Compound; Case; Method; Result
gallium nitride (GaN); W interstitial defect, charge state +2, S = 1, approximately Cs symmetry; HSE; "net spin on all the Ga atoms 0.13 electrons; net spin on all the N atoms 0.39 electrons; net spin on all the W atoms 1.48 electrons"
monoclinic gallium oxide; complex of Li on the Ga site and an O-site vacancy, charge +2, spin 1, on the Ga site with 4 O at a mean 1.84 Å and the O site with 3 Ga at a mean 1.91 Å, about Cs symmetry; DD-PBE0 on HSE06 geometries; "net spin on all the Ga atoms -0.04 electrons; net spin on all the Li atoms -0.01 electrons; net spin on all the O atoms 2.05 electrons"